Simulation summary

Within HISS, rock-salt tin(II) telluride is found to have a theoretical band gap E$_g$ of 0.36 eV. As measured, it has a band gap of 0.18 eV (NaCl type, at L).
Within r²SCAN, Ta4CN (space group C2/m) is found to have a theoretical band gap E$_g$ of 0.00 eV.